Within r2SCAN+rVV10, Cmc21 WP2(111) on P-3m1 BaMg2P2(0001) (remark: this method failed a lab check: work of separation) is found to have an interface separation energy of 1.29 J/m^2.